compound & system & functional & remark & result \\
\hline
dried amorphous SiO2, with strained, exposed Si and 1.4 free OH per nm² & reaction GeH4 → GeH3* + H* (with the H going to the surface's O, opening one of the surface's Si-O bonds), 1.45 nm² cell & r2SCAN+rVV10 & this method missed its lab check on barriers; one patch of a glass that a learned potential made; the slab has a lower form & energy barrier with respect to the adsorbed state 1.28 eV; transition-state energy relative to the separated reactants 0.97 eV \\
hydroxylated ($\bar{1}$11) surface of monoclinic HfO$_2$, bearing 2.3 terminal and 2.3 bridging OH groups per square nanometre & reaction O-H* + SiMe3Cl → O-SiMe3* + HCl (first ligand exchange), 1.31 nm² cell & RPBE//r2SCAN+rVV10 & r2SCAN+rVV10 missed its lab check on barriers; a lower path may exist; the saddle may be that of another motion & activation energy from an intermediate 0.82 eV; transition-state energy relative to the separated reactants 1.28 eV; ΔE‡_rev (referenced to an intermediate) 1.40 eV; max(E$_j$ − E$_i$) over all states i and later states j of the reaction path, including the desorbed state 1.28 eV \\
fluorinated α-Al2O3(0001), with 10.2 F per nm² & ligand transfer F* + TiCl4 → Cl* + TiFCl3, which hands Cl to a top Al atom (originally bonded to 2 O and 2 F), 1.37 nm² cell & HSE06-D3(BJ)//r2SCAN+rVV10 & r2SCAN+rVV10 missed its lab check on barriers; a higher saddle may lie on the way; a lower path may exist; the starting site has a lower form & reaction barrier with respect to the adsorbed reactant 0.07 eV; transition-state energy relative to the separated reactants -0.86 eV; backward barrier from the adsorbed product state 0.19 eV; largest cumulative energy rise from any state to a later one on the reaction and desorption pathway 0.99 eV \\
H-terminated Si(001)-(2×1) & reaction GeH2(g) + H* → GeH3* (insertion in a surface bond) at a surface Ge atom next to Ge, 2.36 nm² cell & HSE06-D3(BJ)//r2SCAN+rVV10 & not checked against measurements & activation energy with respect to the adsorbed reactant 0.19 eV; transition-state energy relative to the separated reactants -0.95 eV; ΔE‡_rev (referenced to an intermediate) 1.49 eV; overall energy barrier (largest rise from any state to a later one) 0.19 eV \\